First-principles data

Sc₂SnTe₃Se (space group R3m)
functional: r²SCAN
G: 14 GPa
Young modulus: 35 GPa

ErCoSi (space group Pnma)
functional: r²SCAN
G: 68 GPa
Young modulus: 168 GPa

CuAgAsP3 (space group P21)
functional: r2SCAN+rVV10
G: 37 GPa
Young modulus: 97 GPa

Lu2Ge2O7 (space group C2/m)
functional: r²SCAN
G: 56 GPa
Young modulus: 148 GPa